* gaseous iPrCpH, name: 1-isopropylcyclopentadiene: r²SCAN-D4//ωB97X-D3(BJ) AIE 7.55 eV
* gaseous PtO2, name: platinum dioxide: r²SCAN-D4//ωB97X-D3(BJ) (remark: the double hybrid and the other functionals disagree) AIE 11.49 eV
* gaseous CdI2, name: cadmium diiodide: PBE0-D3(BJ)//ωB97X-D3(BJ) (remark: not checked against measurements) AIE 9.23 eV, electron affinity E(optimized neutral) − E(optimized anion) 1.66 eV
* gaseous GeCl2I2, name: dichlorodiiodogermane: CCSD(T)//ωB97X-D3(BJ) (remark: not checked against measurements) AIE 9.60 eV, electron affinity E(optimized neutral) − E(optimized anion) 2.35 eV